r2SCAN+U, scaled to measurement predicts that orthorhombic Ca2HfO4 (Pbam) (ion: Mn2+) has an energy of Mn²⁺'s emission from r2SCAN+U of 1.64 eV.
DFT-r2SCAN gives tetragonal Ti6Ni17Ge4Si3 (I4mm) a density of 7.68 g/cm³, an energy above competing phases of 15 meV/atom, a cohesive energy of 5.14 eV/atom and a states at Fermi level of 0.55 per eV per atom.